Calculated properties

thermal ALD of MoSi2 on Mo/Si-terminated tetragonal MoSi2(110) from MoO2Cl2, then SiCl4, then H2, doses: 10 Pa for 2 s then 100 Pa for 10 s then 100 Pa for 10 s, with 5 s purges / a mean-field microkinetic model on rev-vdW-DF2 (worse than guessing on published processes) (remark: this model missed its lab check; no growth of MoSi2, with solid SiO2 favoured; that may be false, as this functional puts deposition too far uphill) / net Mo GPC at 100 °C: 0.00 atoms/nm² / net Si GPC at 100 °C: 0.00 atoms/nm² / net Mo GPC at 200 °C: 0.00 atoms/nm² / net Si GPC at 200 °C: 0.00 atoms/nm²
thermal ALD of Mo5Si3 on Si-terminated Mo5Si3(110) by sequential exposure to Mo((CH3)3CN)2(N(CH3)2)2 and then SiH3Cl, doses: 10 Pa for 2 s then 100 Pa for 10 s, with 5 s purges / a mean-field microkinetic model on RPBE//rev-vdW-DF2 (worse than guessing on published processes) (remark: this model missed its lab check; growth from the precursor alone may be false; the model has no sink for the precursor's carbon, so any that stays limits growth; some by-products' volatility is assumed; saturation is unsure, as dense layers rebuild the surface; no growth of Mo5Si3; that may be false, as this functional puts deposition too far uphill) / net Mo GPC at 100 °C: 0.00 atoms/nm² / net Si GPC at 100 °C: 0.00 atoms/nm² / net Mo GPC at 200 °C: 0.00 atoms/nm² / net Si GPC at 200 °C: 0.00 atoms/nm² / net Mo GPC at 300 °C: 0.00 atoms/nm² / net Si GPC at 300 °C: 0.00 atoms/nm²